Simulation summary

[PW91] cubic aluminium fluoride, Zn on the Al site (Zn_Al), 25% Zn substitution (remark: doubtful: a missing or small moment may come from starting with too little spin, or none): net spin moment of the cell = 0.000 μB, largest spin moment on one atom = 0.000 μB
[GGA-PBE] IrPtSi2 (010) in No. 11, slab thickness = 3.6 Å: surface energy = 1.46 J/m²